r2SCAN gives BaAgGe (space group P4/nmm) a resistivity at 300 K of 71 μΩ cm.